Simulation summary

[r2SCAN+rVV10] bare (0001) face of ruthenium, reaction HfCp2Me2 → C12H15Hf* + H* (by C-H scission; HfCp2Me2 = bis(cyclopentadienyl)dimethylhafnium) at a full inhibitor layer of aniline (bound by aniline → C6H6N* + ½ H2; 1.9 per nm²), less one molecule per cell,, 1.57 nm² supercell (remark: not checked against measurements): transition-state energy (relative to the separated reactants) = -1.04 eV, activation barrier (from the adsorbed state) = 0.58 eV, shift of the transition-state energy by the inhibitor (inhibited less uninhibited surface, each at its best site) = 0.35 eV, reaction energy (from the separated reactants to the adsorbed products) = -2.13 eV
[optB88-vdW//r2SCAN+rVV10] bare (110) face of tungsten, H2O adsorbed on a full inhibitor layer of (diethylamino)trimethylsilane (bound by SiMe3(NEt2) → SiC7H18N* + ½ H2; 2.0 per nm²), 1.48 nm² supercell (remark: r2SCAN+rVV10 missed its lab check on layers' densities and losses): molecular adsorption energy (negative if bound) = -0.25 eV
[HSE06-D3(BJ)//r2SCAN+rVV10] amorphous HfO2 film surface with an areal OH density of 6.7/nm², tetrakis(dimethylamido)hafnium adsorbed on a full inhibitor layer of isopropanol (bound by iPrOH + OH* → C3H7O* + H2O; 5.0 per nm²), less one molecule per cell,, 1.19 nm² supercell (remark: not checked against measurements; one patch of a glass that a learned potential made): molecular adsorption energy (negative if bound) = -0.75 eV
[transition-state theory on rev-vdW-DF2//r2SCAN+rVV10] bare Pt(111), reaction [C5H4N]* + Ru(tmm)(CO)3 → [C5H4N]Ru(tmm)(CO)2* + CO (Ru(tmm)(CO)3 = tricarbonyl(trimethylenemethane)ruthenium) at a full inhibitor layer of pyridine (bound by pyridine → C5H4N* + ½ H2; 4.2 per nm²), less one molecule per cell,, 1.67 nm² cell, gas at 10 Pa (remark: not checked against measurements; from a constrained structure, not a true saddle; the final products' energy is unknown; with estimated vibrations): log10 of the net rate per site in s⁻¹, ignoring competing reactions (150 °C) = -42.4, log10 of the net rate per site in s⁻¹, ignoring competing reactions (250 °C) = -34.7, log10 of the net rate per site in s⁻¹, ignoring competing reactions (350 °C) = -29.4
[transition-state theory on optB88-vdW//r2SCAN+rVV10] bare Si-Co-Si-terminated CoSi2(111) surface, reaction aniline → C6H6N* + H* (by C-H scission), surface cell area 1.10 nm², p = 10 Pa (remark: r2SCAN+rVV10 missed its lab check on sticking probabilities): Arrhenius activation energy of the reaction from the adsorbed state (250 °C) = 0.91 eV, log10 of the rate constant of the reaction from the adsorbed state in s⁻¹ (250 °C) = 3.3, log10 of the reverse rate constant in s⁻¹ (250 °C) = 7.1, log10 of the reaction probability per collision (250 °C) = -5.4
[transition-state theory on r2SCAN+rVV10] methylated amorphous SiO2 with 2.8 Si-CH3/nm² and 1.4 OH/nm² (model of SiOCH), reaction O-H* + AlHMe2 → O-AlMe2* + H2 (AlHMe2 = hydridodimethylaluminium) at a full inhibitor layer of (dimethylamino)trimethylsilane (bound by SiMe3(NMe2) + H* → SiC3H9* + C2H7N; 0.7 per nm²), surface cell area 1.45 nm², p = 10 Pa (remark: not checked against measurements; one patch of a glass that a learned potential made; the slab may have a lower form; with estimated vibrations): Arrhenius activation energy of the reaction from the adsorbed state (250 °C) = 1.16 eV, log10 of the prefactor of the reaction from the adsorbed state in s⁻¹ (250 °C) = 13.2, log10 of the rate constant of the reaction from the adsorbed state in s⁻¹ (250 °C) = 2.0, log10 of the reverse rate constant in s⁻¹ (250 °C) = -3.5, log10 of the reaction probability per collision (250 °C) = -8.9
[transition-state theory on rev-vdW-DF2//r2SCAN+rVV10] monoclinic ZrO2(-111), hydroxylated (4.5 bridging OH per nm²), reaction [C2H5O]* + MoCl5 → Cl* + [C2H5O]MoCl4 at a full inhibitor layer of ethanol (bound by EtOH + OH* → C2H5O* + H2O; 4.5 per nm²), less one molecule per cell,, surface cell area 1.33 nm², p = 10 Pa (remark: not checked against measurements; no saddle was found; the products lie above the transition state; with estimated vibrations): log10 of the reaction probability per collision (400 °C) = 0.0
[r2SCAN+rVV10] clean TiN(100), reaction RuO4 → RuO3* + O* at a full inhibitor layer of methanethiol (bound by MeSH → CH3S* + ½ H2; 6.2 per nm²), 1.78 nm² supercell (remark: not checked against measurements; includes a rearrangement of the surface): reaction energy (from the separated reactants to the adsorbed products) = -5.26 eV
[transition-state theory on r2SCAN+rVV10] bare Cu(111), reaction [CH3S]* + Ru(tmm)(CO)3 → [CH3S]Ru(tmm)(CO)2* + CO (Ru(tmm)(CO)3 = tricarbonyl(trimethylenemethane)ruthenium) at a full inhibitor layer of methanethiol (bound by MeSH → CH3S* + ½ H2; 6.1 per nm²), 1.48 nm² cell, gas at 10 Pa (remark: not checked against measurements; an unconfirmed saddle; with estimated vibrations): log10 of the prefactor of the reaction from the adsorbed state in s⁻¹ (250 °C) = 12.6, log10 of the rate constant of the reaction from the adsorbed state in s⁻¹ (250 °C) = -6.1, log10 of the reaction probability per collision (250 °C) = -19.9
[HSE06-D3(BJ)//r2SCAN+rVV10] β-Si3N4(0001) with 6.0 OH and 6.0 NH per nm², carrying the product of O-H* + Mo(MeCp)(CO)2(NO) → O-Mo(CO)2(NO)* + MeCpH, H2 adsorbed, 1.50 nm² supercell (remark: not checked against measurements; the precursor's own reaction is doubtful; the slab has a lower form): molecular adsorption energy (negative if bound) = -0.26 eV
[r2SCAN+rVV10] bare c-TaN(100) (distorted), reaction C4H12NSi* → CH3* + C3H9NSi* at a full inhibitor layer of bis(dimethylamino)dimethylsilane (bound by SiMe2(NMe2)2 → SiC4H12N* + C2H6N*; 1.3 per nm²), 1.54 nm² supercell (remark: a structure isn't fully relaxed; the ideal slab's distortion is peculiar to this cell): Si-C distance at the transition state (a bond that the reaction breaks) = 2.29 Å, lower bound on the transition state's imaginary frequency = 263 cm-1, zero-point correction to the activation barrier = -0.06 eV
[HSE06-D3(BJ)//r2SCAN+rVV10] Cu2O(100) with 5.6 bridging OH per nm² (a model of copper's native oxide), carrying the product of O-H* + MoF6 → O-MoF5* + HF, reaction MoF5* + H2 → MoHF4* + HF, 1.43 nm² cell (remark: not checked against measurements; its electronic state is in doubt; the precursor's own reaction is doubtful): reaction energy (from the separated reactants to the adsorbed products) = 0.90 eV
[transition-state theory on optB88-vdW//r2SCAN+rVV10] bare (110) face of molybdenum, reaction MoO2Cl2 → MoO2Cl2* (between the inhibitors) at a full inhibitor layer of octylphosphonic acid (bound by OctPO3H2 → PC8H18O3* + ½ H2; 5.9 per nm²), less one molecule per cell,, surface cell area 1.54 nm², p = 10 Pa (remark: not checked against measurements; from a constrained structure, not a true saddle; the reference layer relaxed to a lower form; the top may be a constrained point on the way into the layer; with estimated vibrations): Arrhenius activation energy of the reaction from the adsorbed state (400 °C) = 1.42 eV, log10 of the rate constant of the reaction from the adsorbed state in s⁻¹ (400 °C) = 1.2, log10 of the reaction probability per collision (400 °C) = -9.0
[ωB97M-V//r2SCAN+rVV10] Si0.5Ge0.5(100)-(2×1) slab with one H adsorbed on each atom of the surface dimers, reaction Si-H* + Si3H8 → Si-SiH(SiH3)2* + H2, 1.22 nm² supercell (remark: not checked against measurements; one random arrangement of the alloy): reaction energy (from the separated reactants to the adsorbed products) = -0.58 eV, reaction energy (from the separated reactants to the separated products) = -0.48 eV, desorption energy of the gaseous product = 0.10 eV
[ωB97M-V//r2SCAN+rVV10] Si(100)-(2×1), with one H on each dimer atom, bis(acetylacetonato)dicarbonylruthenium adsorbed, 2.36 nm² cell (remark: not checked against measurements): molecular adsorption energy (negative if bound) = -0.69 eV
[rev-vdW-DF2//r2SCAN+rVV10] AlN(0001), with NH2 on three in four of the top Al atoms and NH3 on the rest, carrying the product of N-H* + Ru(EtCp)(dmpd) → N-Ru(EtCp)* + Hdmpd, reaction Ru(EtCp)* + H2 → RuH* + EtCpH, 1.00 nm² supercell (remark: not checked against measurements; a lower path may exist; a structure isn't fully relaxed; the polar slab has an unscreened field; the precursor's own reaction is doubtful; the saddle covers only part of the step; the saddle may be that of another motion): activation barrier (from the adsorbed state) = 2.09 eV, transition-state energy (relative to the separated reactants) = 1.96 eV
[optB88-vdW//r2SCAN+rVV10] Co native oxide surface model: wurtzite CoO(0001), 5.7 OH/nm², all bridging, reaction [C6H6N]* + Ru(tmm)(CO)3 → [C6H6N]Ru(tmm)(CO)2* + CO (Ru(tmm)(CO)3 = tricarbonyl(trimethylenemethane)ruthenium) at a full inhibitor layer of aniline (bound by aniline + OH* → C6H6N* + H2O; 3.6 per nm²), less one molecule per cell,, 1.40 nm² supercell (remark: not checked against measurements; other bonds change too; this method nearly closes the oxide's gap): reaction energy (from the separated reactants to the adsorbed products) = 1.51 eV, reaction energy (from the separated reactants to the separated products) = 1.67 eV
[transition-state theory on r2SCAN+rVV10] clean NiSi(010) (Pnma setting, b the shortest axis), reaction Hf(NMe2)4 → C8H23HfN4* + H* (by C-H scission; Hf(NMe2)4 = tetrakis(dimethylamido)hafnium) at a full inhibitor layer of aniline (bound by aniline → C6H6N* + H*; 2.7 per nm²), surface cell area 1.13 nm², p = 10 Pa (remark: not checked against measurements; assumes that the H is carried off; the slab has a lower form; with estimated vibrations): log10 of the net rate per site in s⁻¹, ignoring competing reactions (150 °C) = -14.0, log10 of the net rate per site in s⁻¹, ignoring competing reactions (250 °C) = -12.9, log10 of the net rate per site in s⁻¹, ignoring competing reactions (350 °C) = -12.1
[optB88-vdW//r2SCAN+rVV10] H-terminated 4H-SiC(0001) (one H per surface Si atom), reaction Si-H* + Hf(NEtMe)4 → Si-Hf(NEtMe)3* + HNEtMe (Hf(NEtMe)4 = tetrakis(ethylmethylamido)hafnium), 1.56 nm² supercell (remark: not checked against measurements; on the hexagonally stacked one of this polytype's two terraces): reaction energy (from the separated reactants to the adsorbed products) = -0.10 eV, reaction energy (from the separated reactants to the separated products) = 0.51 eV, reaction energy (from the separated reactants to the separated products, with the surface annealed) = 0.15 eV, desorption energy of the gaseous product = 0.61 eV
[transition-state theory on optB88-vdW//r2SCAN+rVV10] bare (111) face of rhodium, reaction Ru(EtCp)2 → Ru(EtCp)* + EtCp* (Ru(EtCp)2 = bis(ethylcyclopentadienyl)ruthenium) at a full inhibitor layer of butanethiol (bound by BuSH → C4H9S* + ½ H2; 7.0 per nm²), less one molecule per cell,, surface cell area 0.99 nm², p = 10 Pa (remark: not checked against measurements; a surface atom is drawn up, over an unknown barrier; from a constrained structure, not a true saddle; its electronic state is in doubt; r2SCAN+rVV10's magnetism here may be an artefact; the reference layer relaxed to a lower form; with estimated vibrations): log10 of the rate constant of the reaction from the adsorbed state in s⁻¹ (250 °C) = -38.0
[optB88-vdW//r2SCAN+rVV10] amorphous TiO2 with 4.1 OH per nm², carrying the product of O-H* + Ru(EtCp)(NC4H4) → O-Ru(EtCp)* + pyrrole, reaction Ru(EtCp)* + H2 → RuH(EtCp)* + H* (with that H on an atom that held the fragment), 1.46 nm² cell (remark: not checked against measurements; one patch of a glass that a learned potential made; the path runs on past a lower product): reaction energy (from the separated reactants to the adsorbed products) = 0.91 eV
[transition-state theory on HSE06-D3(BJ)//r2SCAN+rVV10] hydroxylated wurtzite ZnO(0001), with 5.6 bridging OH per nm², reaction O-H* + RuCp2 → O-Ru(C5H5)* + CpH (RuCp2 = bis(cyclopentadienyl)ruthenium), 1.08 nm² cell, gas at 10 Pa (remark: r2SCAN+rVV10 missed its lab check on sticking probabilities; the polar slab has an unscreened field): Arrhenius activation energy of the reaction from the adsorbed state (250 °C) = 1.92 eV, log10 of the rate constant of the reaction from the adsorbed state in s⁻¹ (250 °C) = -6.9, log10 of the reverse rate constant in s⁻¹ (250 °C) = 9.8, log10 of the reaction probability per collision (250 °C) = -16.0
[r2SCAN+rVV10] Ge(100)-(2×1), with one H on each dimer atom, reaction Mo(CO)6 → Mo(CO)5* + CO, 1.28 nm² cell (remark: this method missed its lab check on barriers): activation barrier (from the adsorbed state) = 1.36 eV, transition-state energy (relative to the separated reactants) = 0.91 eV
[transition-state theory on r2SCAN+rVV10] amorphous Al2O3 film surface with an areal OH density of 7.2/nm², reaction MoCl5 → MoCl4* + Cl* at a full inhibitor layer of octylphosphonic acid (bound by OctPO3H2 → OctPO3H2*; 4.5 per nm²), surface cell area 1.11 nm², p = 10 Pa (remark: not checked against measurements; from a constrained structure, not a true saddle; one patch of a glass that a learned potential made; the reference layer relaxed to a lower form; the slab has a lower form; with estimated vibrations): log10 of the prefactor of the reaction from the adsorbed state in s⁻¹ (400 °C) = 10.3, log10 of the rate constant of the reaction from the adsorbed state in s⁻¹ (400 °C) = -24.6